HISS gives the (110) surface of SrCa4S5 (C2/m) (11.4 Å film) a computed electronic band gap of 3.25 eV.
GGA-PBEsol gives a (112̄0)-oriented film of GdCuO₂ (thickness ≈ 7 Å, indices referred to the ordered cell) a computed electronic band gap of 1.62 eV.
HSE06 hybrid DFT gives Sc₆P₂As₃Sb (C2/m) a computed electronic band gap of 0.00 eV.
GGA-PBEsol gives the (112̄0) facet of TaCu₂ (P6/mmm) (6.3 Å thick film) a computed electronic band gap of 0.00 eV.
GGA-PBEsol predicts that Tl2HgGeTe4 (I-42m) has a computed electronic band gap of 0.00 eV.
HISS predicts that the (101̄0) facet of Mg₂Sc₃Pd₄ (P3̄m1) (7.9 Å thick film) has a computed electronic band gap of 0.00 eV.
HSE06 hybrid DFT gives ZrNb₂Co₄Ge₄ (Immm) a computed electronic band gap of 0.00 eV.
r2SCAN meta-GGA predicts that FeZn₃ (I4/mmm) has a computed electronic band gap of 0.00 eV.
HISS gives the (112̄0) facet of PtPd₂Te₆ (R3̄) (10.5 Å thick film) a computed electronic band gap of 0.00 eV.
GGA-PBEsol gives a (10-11) film of Ta2W3Mo2 (about 11 Å thick (on the ordered crystal's own axes)) a computed electronic band gap of 0.00 eV.
r2SCAN+D3(BJ) predicts that InSiTe₃ (C2/m) has a computed electronic band gap of 0.79 eV.
HSE06 hybrid DFT predicts that the (010) facet of ordered Mg₀.₅Cd₀.₅S₀.₅Se₀.₅ (Cm) (8.3 Å thick film) has a computed electronic band gap of 3.22 eV.
HISS gives the (11-20) surface of ZnReF6 (R-3) (12.9 Å film) a computed electronic band gap of 4.06 eV.
r2SCAN+D3(BJ) gives a sheet of Zr2Sn3S3Se7 (Cm) (1 layer) a computed electronic band gap of 0.33 eV.
HSEsol gives KClF2 (R-3m) a computed electronic band gap of 5.21 eV.
HSEsol predicts that the (110) facet of Au₄Si (I4̄2m) (8.0 Å thick film) has a computed electronic band gap of 0.00 eV.